{"formula": "first intermediate in the aqueous cleavage of the Si-O bond of SiF3-OHf(OH)3 (a cluster model of a silicate of Hf) by water (helped by H3PO4)", "case": "3 further explicit waters, etchant at 1 mol/L, associative path; at this point: adduct", "xc": "B3LYP-D4/C-PCM", "internuclear distance of the scissile Si–O bond to the leaving group [Å]": 1.634}
{"formula": "aqueous-phase intermediate in acid hydrolysis of the Si-O bond of cluster SiF3-OSiH3 (SiO2 model) with H3O⁺", "case": "no further explicit waters, etchant at 1 mol/L, associative path; at this point: adduct", "xc": "B3LYP-D4/C-PCM", "internuclear distance of the scissile Si–O bond to the leaving group [Å]": 1.825}
{"formula": "second transition state in the aqueous cleavage of the Si-O bond of SiF3-OAl(OH)2(H2O) (a cluster model of a silicate of Al) by HF", "case": "3 further explicit waters, etchant at 1 mol/L, associative path; at this point: H transfer", "xc": "B3LYP-D4/C-PCM", "internuclear distance of the scissile Si–O bond to the leaving group [Å]": 1.678, "magnitude of the imaginary wavenumber [1/cm]": 495}
{"formula": "intermediate in the aqueous cleavage of the Si-O bond of Si(NH2)(OH)2-OSiH3 (a cluster model of silicon oxynitride) by F⁻ with NH4⁺", "case": "3 further explicit waters, etchant at 1 mol/L, its parts already together, associative path; at this point: adduct", "xc": "B3LYP-D4/C-PCM", "internuclear distance of the scissile Si–O bond to the leaving group [Å]": 1.762, "new Si–F bond length [Å]": 1.756, "angle θ between the newly formed bond and the bond to the leaving group (LG) [degrees]": 178}
{"formula": "the first transition state in the aqueous cleavage of the Si-O bond of SiH2(GeH3)-OH (a cluster model of SiGe) by HF", "case": "3 further explicit waters, etchant at 1 mol/L, associative path; at this point: Si-F forms and 2 H transfers", "xc": "B3LYP-D4/C-PCM", "internuclear distance of the scissile Si–O bond to the leaving group [Å]": 1.781, "magnitude of the imaginary wavenumber [1/cm]": 554, "incipient Si–F bond length [Å]": 1.943, "angle of the bond being formed to the leaving-group bond [degrees]": 172}
{"formula": "SiF3–OSn(OH)3 molecule in water", "case": "prior to attack on the bond marked by the dash", "xc": "B3LYP-D4/C-PCM", "internuclear distance of the scissile Si–O bond to the leaving group [Å]": 1.573}
{"formula": "third intermediate in the aqueous cleavage of the Si-O bond of Si(OH)F2-OSiH3 (a cluster model of SiO2) by acid hydrolysis with H3O⁺", "case": "6 further explicit waters, etchant at 1 mol/L, associative path; at this point: adduct", "xc": "B3LYP-D4/C-PCM", "internuclear distance of the scissile Si–O bond to the leaving group [Å]": 1.952}
{"formula": "first transition state in the aqueous cleavage of the Si-O bond of Si(OH)3-OB(OH)3⁻ (a cluster model of borosilicate glass) by HF2⁻ with NH4⁺", "case": "3 further explicit waters, etchant at 1 mol/L, its parts already together, associative path; at this point: Si-F forms", "xc": "B3LYP-D4/C-PCM", "internuclear distance of the scissile Si–O bond to the leaving group [Å]": 1.617, "magnitude of the imaginary wavenumber [1/cm]": 203, "incipient Si–F bond length [Å]": 2.256, "angle of the bond being formed to the leaving-group bond [degrees]": 84}
{"formula": "third transition state of the Si-O bond rupture mechanism in the wet etching of SiO2 by aqueous OH⁻ (cluster model Si(OH)2F-OSiH3)", "case": "6 further explicit waters, etchant at 1 mol/L, associative path; at this point: 2 H transfers", "xc": "B3LYP-D4/C-PCM", "internuclear distance of the scissile Si–O bond to the leaving group [Å]": 1.662, "magnitude of the imaginary wavenumber [1/cm]": 941}
{"formula": "first intermediate in the aqueous cleavage of the Si-O bond of Si(C6H5)(OH)2-OSiH3 (a cluster model of a low-k film or a silane's monolayer) by HF", "case": "3 further explicit waters, etchant at 1 mol/L, associative path; at this point: adduct", "xc": "B3LYP-D4/C-PCM", "internuclear distance of the scissile Si–O bond to the leaving group [Å]": 1.805, "new Si–F bond length [Å]": 1.758, "angle θ between the newly formed bond and the bond to the leaving group (LG) [degrees]": 176}
{"formula": "second transition state (TS2) on the pathway in which OH⁻ attacks SiF3-OSi(OH)3 (a cluster representing SiO2) in water and breaks its Si–O bond", "case": "6 further explicit waters, etchant at 1 mol/L, associative path; at this point: 2 H transfers", "xc": "B3LYP-D4/C-PCM", "internuclear distance of the scissile Si–O bond to the leaving group [Å]": 1.638, "magnitude of the imaginary wavenumber [1/cm]": 786}
{"formula": "the second intermediate in the aqueous cleavage of the Si-O bond of SiF2-O in the ring SiF2O(SiH2O) (a cluster model of strained SiO2) by H3PO4", "case": "3 further explicit waters, etchant at 1 mol/L, associative path; at this point: adduct", "xc": "B3LYP-D4/C-PCM", "internuclear distance of the scissile Si–O bond to the leaving group [Å]": 1.692}